Task: estimate the r²SCAN+rVV10 result for an inhibitor layer of 1,3-dimethylimidazol-2-ylidene (bound by IMe → C5H7N2* + ½ H2) on clean tungsten (110) surface (0.7 molecules per nm² in a 1.48 nm² surface cell).
Answer: mean d(C-W) of the bonds to the surface 2.38 Å, mean d(N-W) of the bonds to the surface 2.16 Å, average Bader partial charge of the largest surface-bound fragment of a molecule -1.49 e and change in cell dipole moment relative to the uninhibited surface, positive with the positive end outward 0.77 e Å